compound; space group; case; method; remark; result
ferroelectric orthorhombic ZrO2; -; [001] axis strained uniaxially by -0.8%; DFT-PBE; -; "hole mass (harmonic mean over directions) 1.915 m_e; energy relative to the unstrained cell 0.782 meV/atom; uniaxial stress, positive in tension -2.485 GPa"
Sr3Hf2SnO9; P4/mmm, No. 123; 2.5 GPa; DFT-PBE; -; hole mass (harmonic mean over directions) 1.329 m_e
Al6AsSb5; Cm, No. 8; -; DFT-PBEsol; -; hole mass (harmonic mean over directions) 0.185 m_e
Na2AgInF6; Fm-3m, No. 225; -; DFT (r2SCAN); doubtful; hole mass (harmonic mean over directions) 2.070 m_e
ordered Cd0.2Zn0.8S; I-4m2, No. 119; -; DFT-PBEsol; -; hole mass (harmonic mean over directions) 0.338 m_e
paraelectric LiTaO3; -; -; DFT-PBE; -; hole mass (harmonic mean over directions) 1.795 m_e
Sc3GaO6; R3, No. 146; fixed In3GaO6 cell; DFT-PBE; -; hole mass (harmonic mean over directions) 1.162 m_e
SrCuF3; P2/m, No. 10; -; mBJ; doubtful; hole mass (harmonic mean over directions) 6.155 m_e